First-principles data

Within DFT-r2SCAN, the (001) surface of InP [P42/mnm] (6.2 Å film) is found to have an IP of 5.28 eV. As measured, InP (F-43m) has an ionisation energy of 5.85 eV. The (100) surface of InAl4PSb4 [I-4] (9.6 Å film) was studied in WC, where its IP equals 4.78 eV. A sheet of Bi2Sb2Ga2Te9 [C2/m, #12] (1L nanosheet) was studied in DFT (LDA), where its IP equals 4.91 eV. The (001) facet of SrP2 [P21/c, #14] (8.9 Å thick) was studied in DFT-r2SCAN (remark: doubtful: the cells may differ in a second way, such as a distortion that only some of them made, so their differences needn't come from the stated change), where its IP equals 3.49 eV. Within DFT (LDA), the (010) surface of Ca5ZnO6 [C2/m] (5.0 Å film) is found to have an IP of 3.30 eV. Within DFT-r2SCAN, the (100) facet of Ba2CoB2O6 [C2/m, #12] (8.3 Å thick) (remark: not the ground state) is found to have an IP of 3.16 eV. The (100) facet of Ga2AsSb [Pmn21, #31] (6.2 Å thick) was studied in DFT-r2SCAN, where its IP equals 5.03 eV. The (100) facet of In3PAs2 [I-4m2, #119] (6.4 Å thick) was studied in DFT-r2SCAN, where its IP equals 5.20 eV.